Computed values

Q: What does transition-state theory on r2SCAN+rVV10 give for the reaction Ru(C5H5)* + H2 → RuH* + CpH on amorphous SiO2 with 4.1 OH per nm², carrying the product of O-H* + RuCp2 → O-Ru(C5H5)* + CpH (1.45 nm² cell, gas at 10 Pa) (remark: not checked against measurements; a lower path may exist; a structure isn't fully relaxed; one patch of a glass that a learned potential made; the precursor's own reaction is doubtful; the slab has a lower form)?
A: The Arrhenius parameter E_a for the rate constant from the adsorbed state at 250 °C is 1.37 eV, the log10 of the attempt frequency for reaction from the adsorbed state in s⁻¹ at 250 °C is 12.4, the log k (base 10, k in s⁻¹) for the surface reaction from the adsorbed state at 250 °C is -0.8, the log10 of the reverse rate constant in s⁻¹ at 250 °C is 4.9 and the log10 of forward reaction events per site per second at 250 °C, disregarding the reverse reaction is -8.0.

Q: What does ωB97M-V//PBE0-D3(BJ) give for the gas-phase reaction TaEt2 → TaEt + Et?
A: The bond dissociation energy at 298 K (as an enthalpy) is 299.9 kJ/mol, the Gibbs free energy change of the reaction at 298 K and 1 bar is 243 kJ/mol, the Gibbs free energy change of the reaction at 500 K and 1 bar is 204 kJ/mol and the Gibbs free energy change of the reaction at 700 K and 1 bar is 165 kJ/mol.

Task: estimate the RPBE on r2SCAN geometries result for the coherent (112) twin boundary in niobium metal (Nb) (Im-3m) (laterally displaced from the ideal structure) (remark: not checked against measurements).
Answer: fault energy per unit area 235 mJ/m²

Task: estimate the r2SCAN result for an extra Ru atom in amorphous HfAl2O5 (charge +2, mean over cells) (remark: a learned potential made the glass; an electronic state is unsure).
Answer: Bader charge of Ru at the transition state of migration 0.99 e, M_tot at the migration TS 1 Bohr magnetons, nearest-neighbour distance of Ru at the migration saddle point 1.98 Å and host strain energy at the saddle point of the hop 4.44 eV

Task: estimate the r2SCAN+rVV10 result for tBuCOOH adsorbed on TiN(111), with a full layer of NH in the places of the next N (molecular adsorption, coverage 1.08 nm⁻²) (remark: an idealized termination).
Answer: shortest hydrogen bond donated by the adsorbate's O-H group, H···N distance 1.91 Å, largest change in O-H bond length on adsorption 0.028 Å and largest change in C-O bond length on adsorption -0.020 Å

Task: estimate the LC-ωPBE-D3(BJ)/SMD//B3LYP-D4 with no outer waters result for the aqueous conversion of [Cu(C5H7O2)(H2O)] (distorted T-shaped, singlet, ligand bound by 2 carbonyl O) to [Cu(C5H7O2)(H2O)2] (T-shaped, singlet, ligand bound by 1 C) (balanced by liquid water; ligand, in any protonation state: acetylacetonate) (remark: not checked against measurements).
Answer: Gibbs energy change under standard-state conditions at 25 °C 21.9 kJ/mol

Task: estimate the r2SCAN result for an O vacancy with added N near the interface of amorphous Al2O3 on amorphous InGaZnO4 (5.1 Å into the amorphous Al2O3 from interface 1) (remark: one site in one model; not checked against measurements).
Answer: energy released on binding a free N atom, with the defect in charge state +1 both before and after 4.32 eV and energy released on binding a free N atom, with the defect in charge state 0 both before and after 6.28 eV

Q: What does r2SCAN+rVV10 give for wz-AlN with Sc on 50% of all cation sites, ordered into alternate cation layers along c (no applied stress or strain, modeled with an Al24Sc24N48 cell)?
A: The piezoelectrically stiffened longitudinal sound velocity along the c axis is 8.37 km s⁻¹.

Task: estimate the scalar-relativistic PBE0 result for an isolated pair of neutral K and Co atoms (lowest electronic state found, spin-unrestricted) (remark: unlike r2SCAN's).
Answer: net number of unpaired spins at a separation of 1.5 Å 2

Q: What does DD-RSH-CAM give for tungsten substituting for indium (WIn) in ordered In0.125Al0.875N (Cm) (chemically ordered alloy)?
A: The closest tungsten–nitrogen distance, charge state 0 is 1.98 Å, the off-centre displacement of the W atom at charge 0 is 0.22 Å, the closest tungsten–nitrogen distance, charge state -1 is 2.01 Å and the off-centre displacement of the W atom at charge -1 is 0.21 Å.

Q: What does rev-vdW-DF2 give for C2H5 overlayer on Ni(111) (A = 0.85 nm²)?
A: The electron work function at a surface coverage of 4.7 nm⁻² is 3.67 eV, the mean Bader charge per adsorbate at 4.7 per nm² is -0.31 e, the electron work function at a surface coverage of 5.9 nm⁻² is 3.85 eV, the mean Bader charge per adsorbate at 5.9 per nm² is -0.26 e, the electron work function at a surface coverage of 7.1 nm⁻² is 3.74 eV and the mean Bader charge per adsorbate at 7.1 per nm² is -0.26 e.

Task: estimate the r2SCAN+rVV10 result for the reaction MoCl5 → MoCl4* + Cl* at a full inhibitor layer of bis(dimethylamino)dimethylsilane (bound by SiMe2(NMe2)2 + H* → SiC4H12N* + C2H7N; 2.3 per nm²), less one molecule per cell, on hydroxylated monoclinic ZrO2(-111), with 4.5 bridging OH per nm² (1.33 nm² cell) (remark: not checked against measurements; from a constrained structure, not a true saddle).
Answer: ΔE_TS (vs. separated reactants) -2.69 eV, reaction barrier from the adsorbed state 0.90 eV and inhibitor-induced shift in transition-state energy (inhibited minus uninhibited surface, each at its best site) 0.25 eV

Task: estimate the harmonic transition-state theory on rev-vdW-DF2 result for the breakup of surface-bound SiClF3 into surface-bound SiClF2 and F fragments on (021)-oriented, Si-terminated C49 TiSi2 (crystal axes chosen so that a < c < b) (remark: this method missed its lab check on barriers; DFT didn't follow the whole path).
Answer: log10 of the forward rate coefficient in s⁻¹ at 200 °C 6.4, log10 of the forward rate coefficient in s⁻¹ at 300 °C 7.3, log10 of the forward rate coefficient in s⁻¹ at 400 °C 8.0, log10 of the reverse rate coefficient in s⁻¹ per surface site at 300 °C, for unit coverages of the reacting species 3.4 and log10 of the reactive sticking probability at 300 °C -6.6

Task: estimate the scalar-relativistic Hartree-Fock result for the chromium–indium neutral-atom pair in isolation (lowest state found, impact parameter b = 0, vs. E_cm) (remark: not checked against measurements).
Answer: classical turning point at 1000 eV 0.609 Å and classical turning point at 3000 eV 0.4274 Å

Q: What does LAK on r2SCAN geometries give for an O atom (bonded to 2 In and 1 Ga; 3.89 Å from the defect) at interstitial H (charge -1; as a hydroxyl; nearest metals Zn at 2.5 Å, In at 2.7 Å, In at 2.9 Å, Zn at 3.0 Å and In at 3.4 Å) in reduced-density amorphous InGaZnO4 (ρ = 5.24 g cm⁻³) (remark: such values missed their lab check; a learned potential made the glass; the structure isn't a minimum in HSE06; it may ionize in a larger cell; metals trap two of the electrons, and in HSE06 such forms are almost never as stable as charge +1)?
A: The ¹⁷O quadrupolar coupling constant C_Q is 5.97 MHz.

Task: estimate the LAK on r2SCAN geometries result for a Ga atom (with a share of the trapped electrons; neighbours O at 1.88, 1.92 and 1.92 Å; nearest metal Ga at 2.56 Å; 1.55 Å from the defect) at an O vacancy (charge 0; the missing O was bonded to 1 In and 2 Ga; nearest metals Ga at 1.5 Å, Ga at 1.6 Å, In at 2.3 Å, Zn at 3.1 Å and Ga at 3.4 Å) in In-Ga-Zn oxide (amorphous, 1:1:2 metal atomic ratio) (remark: such values missed their lab check; a learned potential made the glass).
Answer: quadrupole interaction constant C_Q of the ⁷¹Ga nucleus -19.3 MHz and η (EFG) 0.52

Q: What does HSE06 give for the aluminum vacancy (VAl) in w-aluminium nitride (most stable geometry for each charge state) (remark: not checked against measurements)?
A: The relaxation volume of the defect with charge -3, electron chemical potential at the VBM is 7.1 Å³, the relaxation volume (charge state -3, electron reservoir at the CBM) is -13.9 Å³, the biaxial strain coefficient of the formation energy ((001) plane, tensile strain positive) in charge state -3, Fermi energy at the valence-band maximum is -529 meV/% and the dE_f/dε (uniaxial stress ∥ [100], tensile ε > 0, q = -3, E_F = E_VBM) is -188 meV/%.

Task: estimate the r2SCAN result for boron at an interstitial site (B_{i}) in titanium monoaluminide (TiAl) (P4/mmm) (P_B2H6 = P_H2 = 1 bar, solid solution only, compounds not considered) (remark: not checked against measurements; run without spin, though r2SCAN would give the crystal moments; beyond the dilute limit, so only a formal value).
Answer: log₁₀ solubility of B (B/host atomic ratio) at 100 °C 4.5, log₁₀ solubility of B (B/host atomic ratio) at 400 °C 4.6 and log₁₀ solubility of B (B/host atomic ratio) at 800 °C 4.8

Q: What does vdW-DF2 give for ZnMe2 adsorbed on bare NiSi(010), in the setting Pnma, whose b is the shortest axis (molecular adsorption, coverage 0.89 nm⁻²) (remark: not checked against measurements; the thin slab distorts; the surface is metastable, as it has a lower form; at best metastable, as a reacted form is lower in r2SCAN+rVV10)?
A: The adsorption energy (negative if bound) is -0.35 eV.

Q: What does scalar-relativistic LDA give for the iron–antimony neutral-atom pair in isolation (lowest state found, E(AB) − E(A) − E(B)) (remark: not checked against measurements)?
A: The pair potential V(r) at r = 1.3 Å is 39.10 eV, the pair potential V(r) at r = 1.4 Å is 24.36 eV, the pair potential V(r) at r = 1.5 Å is 14.35 eV, the pair potential V(r) at r = 1.6 Å is 7.648 eV, the pair potential V(r) at r = 1.8 Å is 0.622 eV and the pair potential V(r) at r = 2 Å is -2.031 eV.

Task: estimate the transition-state theory on r2SCAN+rVV10 result for tricarbonyl(trimethylenemethane)ruthenium adsorbed on bare Pt(111) (1.07 nm² cell) (remark: its electronic state is in doubt; the adsorbed molecule has a nearly broken bond).
Answer: Arrhenius activation energy of molecular desorption at 250 °C 3.91 eV, log10(A_des / s⁻¹) for molecular desorption at 250 °C 19.2, lg(k_des/s⁻¹), molecular desorption, T = 150 °C -27.4, lg(k_des/s⁻¹), molecular desorption, T = 250 °C -18.4, lg(k_des/s⁻¹), molecular desorption, T = 350 °C -12.4 and lg(k_des/s⁻¹), molecular desorption, T = 450 °C -8.1

Task: estimate the r2SCAN+rVV10 result for the reaction CH3* → CH3(g) (desorption of a radical) at a surface Al atom on AlAs (110) surface, otherwise clean (one As neighbor left uncapped, A_cell = 1.36 nm²).
Answer: length of the Al-C bond before it breaks 1.95 Å

Q: What does transition-state theory with Eckart tunneling on ωB97M-V//ωB97X-D3(BJ) give for the gas-phase oxidative addition MoCp2 + H2O → MoHCp2(OH) (remark: this method missed its lab check on rates; needs a change of spin, so may be far slower; may be far slower at low pressure)?
A: The log10 of the singlet-channel high-pressure limiting rate coefficient in cm³ molecule⁻¹ s⁻¹ at 100 °C is -22.8, the log10 of the singlet-channel high-pressure limiting rate coefficient in cm³ molecule⁻¹ s⁻¹ at 200 °C is -21.0, the log10 of the singlet-channel high-pressure limiting rate coefficient in cm³ molecule⁻¹ s⁻¹ at 300 °C is -19.8 and the log10 of the singlet-channel high-pressure limiting rate coefficient in cm³ molecule⁻¹ s⁻¹ at 400 °C is -18.8.

Task: estimate the r2SCAN on r2SCAN+rVV10 geometries result for a Cl atom (bonded to Hf; accepting an H bond from N, accepting an H bond from O; one of 4 alike) of intact adsorbed HfCl4 on Si3N4(0001) (β phase, OH: 6.0 nm⁻², NH: 6.0 nm⁻²) (adsorbed at a surface density of 0.67 × 10¹⁴ per cm²) (remark: the surface is metastable, as it has a lower form; a bond of the surface opens).
Answer: ground-state partial charge on Cl from Bader analysis -0.68 e, QTAIM charge of Cl in the presence of the core hole, including the hole's charge 0.05 e, ΔN_Bader of the adsorbate (core-hole state minus ground state, overestimates charge transfer) 0.13 and spread of the Cl 2p3/2 initial-state shifts across like atoms (highest minus lowest) 0.13 eV

Q: What does HSE06 on r2SCAN geometries give for an In atom (bonded to 5 O; to 6 O without the defect; 2.43 Å from the defect) at an O vacancy holding one H (charge +1; as H on metal; the missing O was bonded to 3 In and 1 Zn; nearest metals In at 2.0 Å, In at 2.2 Å, Zn at 2.3 Å, In at 2.4 Å and Zn at 3.2 Å) in In-Ga-Zn oxide (amorphous, 4:1:1 metal atomic ratio) (remark: such values missed their lab check, which had only other elements; a learned potential made the glass; the sign means little, as η is near 1)?
A: The C_Q(¹¹⁵In) is -92 MHz.

Task: estimate the rev-vdW-DF2 result for Mo(321) with adsorbed AlCl.
Answer: shortest Al–Mo bond length between adsorbate and surface 2.58 Å, shortest Cl–Mo bond length between adsorbate and surface 2.59 Å and intra-adsorbate Al–Cl bond length 2.43 Å

Q: What does scalar-relativistic r2SCAN give for the xenon–thallium neutral-atom pair in isolation (positive sign corresponds to δ+ on Tl, lowest electronic state obtained)?
A: The permanent dipole moment (PDM) at R = 0.9 Å is -1.21 D, the permanent dipole moment (PDM) at R = 1 Å is -1.42 D, the permanent dipole moment (PDM) at R = 1.1 Å is -2.84 D, the permanent dipole moment (PDM) at R = 1.2 Å is -3.44 D, the permanent dipole moment (PDM) at R = 1.3 Å is -3.73 D and the permanent dipole moment (PDM) at R = 1.4 Å is -3.92 D.

Q: What does LC-ωPBE-D3(BJ)/SMD//B3LYP-D4 give for the aqueous cleavage of the Si-B bond of Si(OH)3-BH3⁻ (a cluster model of boron-doped silicon) by OH⁻ (3 further explicit waters, etchant at 1 mol/L, a second alternative to the lowest path found, direct path with no adduct) (remark: this method missed its lab check; continuum solvation is poor at so high a charge)?
A: The ΔG‡ at 25 °C (maximum rise in G from the reactants or any prior minimum) is 160.6 kJ/mol.

Q: What does scalar-relativistic r2SCAN give for the carbon–calcium neutral-atom pair in isolation (positive sign corresponds to δ+ on Ca, lowest electronic state obtained)?
A: The permanent dipole moment (PDM) at R = 0.1 Å is 2.26 D, the permanent dipole moment (PDM) at R = 0.125 Å is 1.95 D, the permanent dipole moment (PDM) at R = 0.15 Å is 2.84 D, the permanent dipole moment (PDM) at R = 0.2 Å is 3.10 D, the permanent dipole moment (PDM) at R = 0.25 Å is 2.75 D and the permanent dipole moment (PDM) at R = 0.3 Å is 2.38 D.

Q: What does RPBE//r2SCAN+rVV10 give for the reaction BuSH → SH* + C4H9* (BuSH = butanethiol) on H/Co(0001) (θ = 1 ML, fcc hollows) (supercell area of 0.84 nm²) (remark: not checked against measurements)?
A: The reaction energy with the products still adsorbed, referenced to the separated reactants is 2.40 eV.

Q: What does r2SCAN + transition-state theory with r2SCAN vibrations give for Al8Mo3 (C2/m) (0.2 at.% excess Mo, cell with β = 101°) (remark: this method missed its lab check on diffusion in compounds; a lower path may exist)?
A: The -d ln D/d(1/k_BT) at 300 °C, D being the net-transport (not tracer) diffusivity of Al along b is 2.38 eV, the log10 D_Al (cm²/s) at 100 °C, ∥ b, net transport, not tracer is -34.3, the log10 D_Al (cm²/s) at 300 °C, ∥ b, net transport, not tracer is -23.3, the log10 D_Al (cm²/s) at 400 °C, ∥ b, net transport, not tracer is -20.2, the pre-exponential factor of the net-transport (non-tracer) diffusion coefficient of Al along the b axis is 0.004 cm²/s and the V_a of D_Al parallel to the b-axis (net-transport diffusivity, not tracer) is 0.62 atomic volumes.

Task: estimate the HSE06 on r2SCAN geometries result for a Ga atom (bonded to 4 O; to 5 O without the defect; 2.11 Å from the defect) at an O vacancy holding one H (charge +1; as H on metal; the missing O was bonded to 3 Ga; nearest metals Ga at 1.7 Å, Ga at 1.9 Å, Ga at 2.1 Å, Ga at 3.3 Å and Ga at 3.4 Å) in Ga2O3 in the amorphous state (remark: such values missed their lab check; a learned potential made the glass).
Answer: quadrupole interaction constant C_Q of the ⁷¹Ga nucleus -28.8 MHz